Computed values

## Zr₂Ta₃Cr (space group No. 166)
PET-OMat-S (machine-learned potential) results
energy of formation: 0.02 eV/atom

## YAu₄Ag₂ (space group No. 139)
GGA-PBEsol results
energy of formation: -0.39 eV/atom

## YAgSe₂ (space group No. 113)
DFT-LDA results
remark: doubtful: it includes the strain energy of another functional's geometry
energy of formation: -1.23 eV/atom

## Ti₂Co₃Al (space group No. 123)
DFT-LDA results
remark: doubtful: it includes the strain energy of another functional's geometry
energy of formation: -0.51 eV/atom

## TaNb₂Ru₈Co (space group No. 8)
GGA-PBEsol results
energy of formation: -0.14 eV/atom

## V₂FePt₉ (space group No. 123)
PET-OMat-S (machine-learned potential) results
energy of formation: -0.38 eV/atom

## Mn₂IrCo₂NiAl₂ (space group No. 74)
GGA-PBEsol results
energy of formation: -0.38 eV/atom

## LaAlS₃ (space group No. 221)
r²SCAN results
energy of formation: -1.66 eV/atom

## ZnSnHg₄S₂Se₄ (space group No. 8)
HSE results
energy of formation: -0.34 eV/atom

## NaCu2LaAs2 (space group P-3m1)
HSE results
remark: doubtful: it includes the strain energy of another functional's geometry
energy of formation: -0.84 eV/atom

## TaCr₆Ge₆ (space group No. 191)
PET-OMat-S (machine-learned potential) results
energy of formation: -0.06 eV/atom

## Fe₃Co₃Pt₂ (space group No. 99)
GGA-PBEsol results
energy of formation: -0.05 eV/atom

## BaSrZr2O6 (space group Pmma), Pmma order with 33% unlike pairs
GGA-PBEsol results
energy of formation: -3.41 eV/atom

## Li₇Cu (space group No. 65)
r²SCAN results
energy of formation: 0.03 eV/atom

## Cu₂SnTe₃ (space group No. 44)
PET-OMat-S (machine-learned potential) results
energy of formation: -0.15 eV/atom
measured: Cu2SnTe3 (phase not stated): formation enthalpy = -118.7 kJ/mol, or -0.205 eV/atom (298 K, EMF)

## PdPt₃Al₈ (space group No. 221)
SevenNet-l3i5 (machine-learned potential) results
energy of formation: -0.85 eV/atom